Computed values

[DFT (PBEsol)] tin at the symmetric [-111] tilt boundary Σ7 (321) of fcc iridium, 1.21 solute atoms per nm² (remark: the same calculation in r2SCAN missed its lab check): most negative segregation energy among the sites, from the most stable site in bulk Ir (negative = attractive) = -0.87 eV